diamond cubic elemental silicon [Fd-3m], Sn_Si–V_Si center, charge +1, spin 1/2, about C2h symmetry, nucleus: Si with 4 Si at 2.35 to 2.36 Å, 3.89 Å from the atom with the most spin, mean of 4 alike | HSE (remark: sensitive to the k-mesh; the isotropic part lacks core polarization) | eigenvalue of A(²⁹Si) closest to zero: -5.33 MHz | median-magnitude eigenvalue of A(²⁹Si): -5.67 MHz | ²⁹Si A-tensor eigenvalue of greatest magnitude: -14.4 MHz